Al$_7$BN$_8$ in Cm by r2SCAN meta-GGA (remark: signs depend on the cell's orientation) → NLO coefficient d12 -0.14 pm/V, NLO coefficient d13 0.12 pm/V
ZrHfGe$_2$O$_8$ in I$\bar{4}$m2 by r2SCAN meta-GGA (remark: signs depend on the cell's orientation) → NLO coefficient d31 -0.02 pm/V
Ta4Ir5Sb5 in I-4 by r2SCAN meta-GGA (remark: signs depend on the cell's orientation) → NLO coefficient d31 2.16 pm/V, NLO coefficient d14 0.31 pm/V
SD-Li$_2$PO$_2$N by r2SCAN meta-GGA (remark: signs depend on the cell's orientation) → NLO coefficient d33 0.38 pm/V